Calculated properties

| Crystal | Method | Remark | E<sub>b</sub> of the adatom relative to the free atom (negative = bound) [eV] |
|---|---|---|---|
| hydrogen adatom on copper (110) | r2SCAN+rVV10 | not checked against measurements | -2.588 |